* ScTaPtZn [P4mm]: PBEsol E_form -0.44 eV atom⁻¹
* Mo2Rh [Fm-3m]: SevenNet-l3i5 (machine-learned potential) E_form 0.56 eV atom⁻¹
* ScTaBO [P-6m2]: MACE-MPA-0 (machine-learned potential) E_form -1.39 eV atom⁻¹
* ordered Zr0.125Ti0.875N [P2/m]: LAK (remark: doubtful: it includes the strain energy of another functional's geometry) E_form -1.79 eV atom⁻¹
* ordered Zr0.5Hf0.5H [Pmm2]: PBE E_form -0.41 eV atom⁻¹
* TiHf2NbO8 [P2]: vdW-DF-cx (remark: doubtful: it includes the strain energy of another functional's geometry) E_form -3.30 eV atom⁻¹
* ordered Ga0.5Al0.5As [Cm], P1 atomic arrangement: PET-MAD-S 1.6+D3(BJ) (machine-learned potential) E_form -0.52 eV atom⁻¹
* stannous iodide [R-3m]: rVV10 E_form -0.88 eV atom⁻¹; vs experiment: SnI2 (C2/m): formation enthalpy = -34.3 kcal/mol, or -0.496 eV/atom (298 K)
* TaNbWC3 [I4mm]: r²SCAN (remark: doubtful: it includes the strain energy of another functional's geometry) E_form -0.39 eV atom⁻¹
* CsInI2 [P-3m1]: PBEsol E_form -1.13 eV atom⁻¹
* AgNi3Al4 [P4/mmm]: r²SCAN E_form -0.53 eV atom⁻¹
* zirconium orthogermanate [P4/mmm]: SevenNet-l3i5 (machine-learned potential) E_form -2.09 eV atom⁻¹
* Sn2Pt2S7Se [Cm]: PET-OMAD-S (machine-learned potential) E_form -0.44 eV atom⁻¹
* Mg2CdZnTe4 [P3m1], ordered, space group P3m1, 10% unlike pairs: LDA (remark: doubtful: the cell isn't fully relaxed) E_form -0.59 eV atom⁻¹
* ScTaAl2As2 [F222]: PBEsol E_form -0.46 eV atom⁻¹
* YSc3AlInN6 [Pmm2]: SevenNet-l3i5 (machine-learned potential) E_form -1.29 eV atom⁻¹